DFT (PBEsol) gives Ni2BaGe (Pmmn) a room-temperature resistivity of 22 micro-ohm cm.
DFT (PBEsol) gives La3GaN (R-3c) a room-temperature resistivity of 57 micro-ohm cm.